HSE06 predicts that BaSO₄ (barium sulfate) (No. 180) has a calculated band gap of 6.96 eV.

r2SCAN gives AuCdS₂ (No. 12) a calculated band gap of 0.42 eV.

r2SCAN+rVV10 predicts that NiHfAs₂ (No. 187) has a calculated band gap of 0.00 eV.

HSE06 predicts that TiO₂ (titanium dioxide) (No. 14) has a calculated band gap of 3.92 eV. In experiments on TiO2 (anatase, I41/amd), the band gap is 3.2 eV (bulk).